| crystal | space group | case | theory | bulk modulus B0 [GPa] |
|---|---|---|---|---|
| SrEuCo4P4 | P4/mmm | - | r2SCAN meta-GGA | 88 |
| NaTlTe2 | P63/mmc | - | r2SCAN+rVV10 | 20 |
| Cu4Be3B3S10 | C2 | - | GGA-PBE | 99 |
| ScCoSb | Pnma | non-spin-polarized | r2SCAN meta-GGA | 115 |
| AuTl2As | Cmcm | - | r2SCAN+rVV10 | 31 |
| Cs2ZnFe(CN)6 | Fm-3m | - | r2SCAN+rVV10 | 65 |
| Laves phase Mg2Cu3Si | - | - | r2SCAN meta-GGA | 110 |
| Cs2RbRhF6 | Fm-3m | - | r2SCAN meta-GGA | 39 |
| EuAu4Cd2 | I4/mmm | - | r2SCAN meta-GGA | 93 |
| LuV2Ga4 | I4/mmm | - | r2SCAN meta-GGA | 129 |
| CsBiF6 | F-43m | - | r2SCAN meta-GGA | 6 |
| Sc2Ga3 | Fdd2 | - | r2SCAN meta-GGA | 89 |
| half-Heusler LuPtSb | F-43m | - | r2SCAN meta-GGA | 115 |
| KIr2SbAs | P4/nmm | - | r2SCAN meta-GGA | 52 |
| Gd2NiSb2 | P63mc | - | r2SCAN meta-GGA | 78 |
| Ca3U2Cl12 | P-3 | - | r2SCAN+rVV10 | 45 |
| Sr2BiVO6 | Cmc21 | - | r2SCAN meta-GGA | 59 |
| CoFeO2(OH)2 | P21/c | - | r2SCAN+U | 184 |
| RbNaS | P4/nmm | - | r2SCAN+rVV10 | 26 |
| NaB3O5 | P21 | non-spin-polarized | r2SCAN+rVV10 | 81 |
| Cr3Si-type Mo3Os | - | - | r2SCAN meta-GGA | 306 |
| Li2ScPS | P-3m1 | - | r2SCAN meta-GGA | 62 |